Computed values

r2SCAN+rVV10 predicts that Nb(110) on HfO2(−111) (baddeleyite structure) has a spacing of 1.53 Å. r2SCAN+rVV10 predicts that TiN(001) on Sr-ended SrHfO3(101) (orthorhombic perovskite structure) has a spacing of 2.31 Å. r2SCAN+rVV10 predicts that Ni(001) on HfGeO4(001) (scheelite structure) has a spacing of 1.53 Å. r2SCAN+rVV10 predicts that the Nb(110)–Sc2O3(110) interface has a spacing of 1.94 Å. r2SCAN+rVV10 predicts that NiAl(110) on ZrO2(−111) (baddeleyite structure) has a spacing of 1.60 Å. r2SCAN+rVV10 predicts that the Ni(111)–polar orthorhombic hafnia-type ZrO2(110) interface has a spacing of 1.80 Å. r2SCAN+rVV10 predicts that the Fe(110)–Nb2O5(110) interface has a spacing of 1.47 Å. r2SCAN+rVV10 gives the V(110)–MgTiO3(10−14) interface a spacing of 1.20 Å. r2SCAN+rVV10 predicts that Ti(0001) on KMgF3(110) (cubic perovskite structure) has a spacing of 1.52 Å. r2SCAN+rVV10 predicts that the Rh(111)–corundum-type Al2O3(0001) interface has a spacing of 2.17 Å. r2SCAN+rVV10 gives the Pb(111)–Ca-terminated CaSnO3(010) interface a spacing of 2.85 Å. r2SCAN+rVV10 predicts that the Sc(0001)–YOF(0001) interface has a spacing of 2.19 Å. r2SCAN+rVV10 gives the Ta(110)–tetragonal zirconia-type HfO2(101) interface a spacing of 1.30 Å. r2SCAN+rVV10 gives the Ni(001)–Y2SiO5(001) interface a spacing of 2.05 Å. r2SCAN+rVV10 gives the Ir(001)–ZrSiO4(100) interface a spacing of 1.92 Å. r2SCAN+rVV10 gives the Ru(0001)–SrMoO4(112) interface a spacing of 1.64 Å.